| Crystal | Symmetry | System | Theory | Cell volume per atom [Å3/atom] |
|---|---|---|---|---|
| InTaO2 | R-3m | pressure: 15 GPa | PET-OMAD-S (machine-learned potential) | 12.4 |